hybrid DFT (HSE06) predicts that rhombohedral YVNi2Sn2 (space group #160) has a calculated bandgap of 0.61 eV. r²SCAN+rVV10 gives monoclinic MgBe2Te3 (space group #9) a net magnetic moment μ of 0.00 μB per atom. DFT (r2SCAN) predicts that hexagonal InGaO3 (space group #194) (without spin polarization) has a calculated smallest direct gap of 2.46 eV. In experiments on InGaO3 (β-Ga2O3 type, C2/m), the band gap is 3.3 eV (approximate). DFT (r2SCAN) predicts that tetragonal Cu2InGaTe4 (space group #82) has a modulus of rigidity of 25 GPa and a Young's modulus of 64 GPa. r²SCAN+U predicts that Li4UO5 (space group I4/m) has an atomic volume of 9.9 A^3/atom. an optimally tuned hybrid (PBE-based) gives NbAs3O8 (space group Pc) a tuned short-range Fock exchange fraction α of 23.5 % and a quadratic spread of the Wannier function used to tune the functional of 0.99 Å². Meep, on r²SCAN predicts that orthorhombic Ti4V3Mn5 (space group #38) has a wire-grid PER at 193 nm of 10.7 dB and a transmission of the wire grid at 193 nm of 28 %. PBE0 predicts that rhombohedral Ba2Hf7O16 (space group #148) has an atomic volume of 12.9 A^3/atom. r²SCAN+U gives FeNbO4 (space group C2/m) a crystal density of 4.60 g/cm^3 and a formation energy ΔE_cp relative to the most competing phases of -17 meV per atom. DFT (r2SCAN) predicts that trigonal Mg2ZnO3 (space group #164) has an atomic volume of 9.4 A^3/atom. DFT (r2SCAN) gives Mg3Zr5 (space group Amm2) (remark: the magnetic order is undecided) a largest local moment of 0.23 μB, a saturation magnetisation μ_0M_s of 0.05 T, an unsigned degree of spin polarisation at E_F of 3 % and an energy gain of the FM state over the most stable alternative spin configuration of 0.0 meV per magnetic atom. r²SCAN+rVV10 predicts that Nb3SBr6Cl (space group P3m1) has a modulus of rigidity of 20 GPa and a Young's modulus of 51 GPa. DFT (r2SCAN) gives orthorhombic La3B2N4 (space group #71) an intrinsic (phonon-limited) resistivity along the easy transport direction at 300 K of 20.08 μΩ·cm. DFT (r2SCAN) predicts that monoclinic Sm4N2S3 (space group #12) has a crystal density of 5.87 g/cm^3 and a formation energy ΔE_cp relative to the most competing phases of -28 meV per atom. r²SCAN+rVV10, without spin-orbit coupling, over all directions predicts that orthorhombic ScInTe3 (space group #36) has a conduction-band effective mass of 0.52 m_e. r²SCAN, from the optical spectrum predicts that tetragonal HoIrSi3 (space group #107) has a ħω_p (Drude) of 4.25 eV. hybrid DFT (HSE06) gives tetragonal scheelite BVO a calculated bandgap of 3.24 eV. Boltzmann equation in r²SCAN+rVV10, with Se's mass set to 127.6 gives tetragonal Be4Te3Se (space group #121) (temperature: 300, mass of: Se, mass: 127.6) an orientation-averaged phonon thermal conductivity at 300 K from the Boltzmann transport equation using r²SCAN and a modified mass for one element of 57.36 W/(m·K), a lattice thermal conductivity along the most conductive direction at 300 K (BTE, r2SCAN, atomic mass of one element changed) of 59.01 W/(m·K), a lattice thermal conductivity along the least conductive direction at 300 K (BTE, r2SCAN, one element's atomic mass modified) of 54.06 W/(m·K), a ratio of maximum to minimum directional lattice thermal conductivity at 300 K from the Boltzmann transport equation with r2SCAN and an altered atomic mass for one element of 1.09, a κ_lat (avg., isotopically pure, 300 K, r2SCAN-BTE, mass of one element modified) of 94.86 W/(m·K) and a mean phonon Γ/ω at 300 K (r2SCAN BTE, atomic mass of one species altered) of 0.27 %. Boltzmann equation in r²SCAN, with O's mass set to 64 gives orthorhombic CoPt3O6 (space group #65) (temperature: 300, mass of: O, mass: 64.0) a mean phonon Γ/ω at 300 K (r2SCAN BTE, atomic mass of one species altered) of 1.21 %, a relative coherence contribution to the lattice thermal conductivity at 300 K (BTE, r2SCAN, one element's mass changed) of 1.42 %, a Γ_4ph/Γ_total of heat-carrying phonons at 300 K (r2SCAN, BTE, mass of one element changed) of 8.0 % and a mean free path above which phonons carry half of the heat at 300 K (Boltzmann transport equation, r²SCAN, altered mass for one element) of 51.7 nm. hybrid DFT (HSE06) predicts that Ag3V2O8 (space group P-1) has a Λ_50 at 300 K (phonon BTE, HSE06) of 37.8 nm and a fraction of the scattering of heat-carrying phonons arising from four-phonon (4ph) processes in an HSE06 Boltzmann transport calculation at 300 K of 18.3 %. DFT (r2SCAN) gives rhombohedral HfTi2C2 (space group #166) an atomic volume of 13.2 A^3/atom. DFT (r2SCAN) gives Fe3GeTe2 (space group P63/mmc) an atomic volume of 20.3 A^3/atom. r²SCAN+U gives NaBaCe2(CO3)4F (space group P63/mmc) (remark: the magnetic order is undecided) a largest local moment of 0.94 μB, a saturation magnetisation μ_0M_s of 0.09 T and an energy gain of the FM state over the most stable alternative spin configuration of 0.0 meV per magnetic atom. DFT (r2SCAN) gives cubic Sc4Ir7Ge6 (space group #229) a r2SCAN plasma frequency of 2.60 eV, a ρ(300 K) for 8 nm × 8 nm wire from r2SCAN of 76.5 μΩ·cm, a phonon-limited resistivity at 77 K from the Ziman formula (r2SCAN) of 8.24 μΩ·cm, a τ_Drude (300 K, r2SCAN) of 13.2 fs, a temperature coefficient of the phonon-limited resistivity at 300 K in r2SCAN of 0.364 % per K and a r2SCAN electrical resistivity anisotropy ratio (max/min) of 1.00.